DFT results

compound  case  functional  remark  result
reaction Ta(N(CH3)2)2* + H* → Ta(N(CH3)2)* + HN(CH3)2* on Si-terminated TaSi2(10-12)  -  harmonic transition-state theory on r²SCAN+rVV10//rev-vdW-DF2  the same calculation in rev-vdW-DF2 missed its lab check on barriers  base-10 logarithm of the per-site forward rate constant in s⁻¹ at 200 °C and unit coverages -0.3; base-10 logarithm of the per-site forward rate constant in s⁻¹ at 300 °C and unit coverages 2.2; base-10 logarithm of the per-site forward rate constant in s⁻¹ at 400 °C and unit coverages 4.0; log10 of the reverse reaction rate per site in s⁻¹ at unit coverages and 300 °C 5.9
the reaction Ru(cymene)(chd)* → Ru(cyclo[CH2CHCHCHCHCH])(cymene)* + H* on Ru(0001) precovered with 0.6 cymene per nm²  1.59 nm² cell, chd: 1,3-cyclohexadiene, cymene: p-cymene  harmonic transition-state theory on RPBE//rev-vdW-DF2  may be too fast, as any rise to the separated fragments isn't counted; the reactant is unbound in this method, so this means little  log10 kf(200 °C) in s⁻¹ 13.0; log10 kf(300 °C) in s⁻¹ 13.1; log10 kf(400 °C) in s⁻¹ 13.1
surface reaction CH3CH(CH3)OH* → CH3CH(CH3)O* + H* on the Al-terminated γ-TiAl(110) surface  -  harmonic transition-state theory on optB88-vdW//rev-vdW-DF2  the same calculation in rev-vdW-DF2 missed its lab check on barriers  log10 kf(200 °C) in s⁻¹ 10.7; log10 kf(300 °C) in s⁻¹ 11.1; log10 kf(400 °C) in s⁻¹ 11.4; log10 of the reverse reaction rate per site in s⁻¹ at unit coverages and 300 °C -0.6; log10 of the reaction probability per gas-surface collision at 300 °C 0.0
MoO2Cl2* dissociation to MoOCl2* + O* on H/Mo(110) with 5.3 H atoms/nm²  surface cell area 1.12 nm²  harmonic transition-state theory on RPBE//rev-vdW-DF2  it may split as it lands; may be too fast, as any rise to the separated fragments isn't counted  log10 kf(200 °C) in s⁻¹ 11.0; log10 kf(300 °C) in s⁻¹ 11.4; log10 kf(400 °C) in s⁻¹ 11.7
surface reaction cyclo[CCHCH2CH2CHCHCHCH](ads) → cyclo[CCHCH2CHCHCHCHCH](ads) + H(ads) on IrSi(011) (Si termination, b < a < c setting)  -  harmonic transition-state theory on optB88-vdW//rev-vdW-DF2  the same calculation in rev-vdW-DF2 missed its lab check on barriers  log10 kf(200 °C) in s⁻¹ 3.5; log10 kf(300 °C) in s⁻¹ 5.3; log10 kf(400 °C) in s⁻¹ 6.6; log10 of the reverse reaction rate per site in s⁻¹ at unit coverages and 300 °C 6.3
reaction MeCpH* → (MeCp)* + H* on Si-terminated PtSi(011) (axes b < a < c)  MeCpH: 1-methylcyclopentadiene  harmonic transition-state theory on r²SCAN+rVV10//rev-vdW-DF2  the same calculation in rev-vdW-DF2 missed its lab check on barriers  log10 kf(200 °C) in s⁻¹ 1.1; log10 kf(300 °C) in s⁻¹ 3.4; log10 kf(400 °C) in s⁻¹ 5.1; log10 of the reverse reaction rate per site in s⁻¹ at unit coverages and 300 °C 2.7; log10 of the reaction probability per gas-surface collision at 300 °C 0.0
reaction Rh(acac)* → Rh* + acac* on Al/Rh-terminated RhAl(110)  acac: acetylacetonate  harmonic transition-state theory on optB88-vdW//rev-vdW-DF2  the same calculation in rev-vdW-DF2 missed its lab check on barriers; an earlier saddle may be higher  log10 kf(200 °C) in s⁻¹ 2.6; log10 kf(300 °C) in s⁻¹ 4.6; log10 kf(400 °C) in s⁻¹ 5.9; log10 of the reverse reaction rate per site in s⁻¹ at unit coverages and 300 °C 7.9
loss of one H atom from adsorbed CH3CHC to the Al/Co-terminated CoAl(110) surface, leaving CH3CC* and H*  -  harmonic transition-state theory on optB88-vdW//rev-vdW-DF2  the same calculation in rev-vdW-DF2 missed its lab check on barriers  log10 kf(200 °C) in s⁻¹ 6.4; log10 kf(300 °C) in s⁻¹ 7.7; log10 kf(400 °C) in s⁻¹ 8.6; log10 of the reverse reaction rate per site in s⁻¹ at unit coverages and 300 °C 4.7
the reaction PF3* → PF2* + F* on Ni-terminated δ-Ni2Si(100) (axes b < a < c)  -  harmonic transition-state theory on r²SCAN+rVV10//rev-vdW-DF2  the same calculation in rev-vdW-DF2 missed its lab check on barriers  log10 kf(200 °C) in s⁻¹ -0.5; log10 kf(300 °C) in s⁻¹ 1.8; log10 kf(400 °C) in s⁻¹ 3.5; log10 of the reverse reaction rate per site in s⁻¹ at unit coverages and 300 °C 1.0; log10 of the reaction probability per gas-surface collision at 300 °C 0.0
surface reaction Ta(CH3)3Cl(a) → Ta(CH3)3(a) + Cl(a) on the N termination of ε-TaN(10-11)  -  harmonic transition-state theory on rev-vdW-DF2  this method missed its lab check on barriers  log10 kf(200 °C) in s⁻¹ 11.3; log10 kf(300 °C) in s⁻¹ 11.5; log10 kf(400 °C) in s⁻¹ 11.6; log10 of the reverse reaction rate per site in s⁻¹ at unit coverages and 300 °C 6.0
reaction Sc(CH3NC(CH3)NCH2)(Me-amd)2* → Sc(Me-amd)2* + CH3NC(CH3)NCH2* on Al/Sc-terminated Al3Sc(111)  Me-amd: N,N'-dimethylacetamidinate  harmonic transition-state theory on RPBE//rev-vdW-DF2  the barrier may be too low, as DFT didn't follow the whole path  log10 kf(200 °C) in s⁻¹ 7.4; log10 kf(300 °C) in s⁻¹ 8.3; log10 kf(400 °C) in s⁻¹ 8.9; log10 of the reverse reaction rate per site in s⁻¹ at unit coverages and 300 °C 1.1
H-transfer step from adsorbed CH3CH(CH3)NC(CH3)NC(CH3)CH3 to the Cu(111) surface, CH3CH(CH3)NC(CH3)NC(CH3)CH3* → CH3CH(CH3)NC(CH3)NC(CH2)CH3* + H*  -  harmonic transition-state theory on r²SCAN+rVV10//rev-vdW-DF2  the same calculation in rev-vdW-DF2 missed its lab check on barriers  log10 kf(200 °C) in s⁻¹ 8.2; log10 kf(300 °C) in s⁻¹ 9.2; log10 kf(400 °C) in s⁻¹ 10.0; log10 of the reverse reaction rate per site in s⁻¹ at unit coverages and 300 °C 5.4; log10 of the reaction probability per gas-surface collision at 300 °C 0.0